Computed values

Q: What does SevenNet-0 (machine-learned potential) give for the (100) surface of BaAg2BSe4 [I-42m] (13.6 Å film)?
A: The γ_surf is 0.22 J/m^2.

Task: estimate the DFT (r2SCAN) result for a (11-20)-oriented Y2ScAlO6 surface [R-3] (t_film = 8.2 Å).
Answer: γ_surf 1.31 J/m^2

Task: estimate the hybrid DFT (HSE06) result for a (111)-oriented Y6Al2O surface [Fm-3m] (t_film = 10.9 Å) (remark: doubtful: it includes the strain energy of another functional's geometry).
Answer: γ_surf 1.10 J/m^2

Q: What does r²SCAN+rVV10 give for a (11-20)-oriented CoPtNi2Si5 surface [P3m1] (t_film = 3.7 Å)?
A: The γ_surf is 1.65 J/m^2.

Task: estimate the optB88-vdW result for a (0001)-oriented AuAl surface [P6_3/mcm] (t_film = 7.1 Å) (remark: doubtful: it includes the strain energy of another functional's geometry).
Answer: γ_surf 1.03 J/m^2

Q: What does WC give for a (101)-oriented PtIn4 surface [P4/nbm] (t_film = 6.4 Å) (remark: doubtful: it includes the strain energy of another functional's geometry)?
A: The γ_surf is 0.78 J/m^2.

Q: What does DFT (r2SCAN) give for the (100) surface of CaPdBN [P4/nmm] (5.6 Å film)?
A: The γ_surf is 1.40 J/m^2.

Q: What does SOGGA give for a (100)-oriented PdAgF4 surface [C2/m] (t_film = 14.3 Å) (remark: doubtful: it includes the strain energy of another functional's geometry)?
A: The γ_surf is 0.16 J/m^2.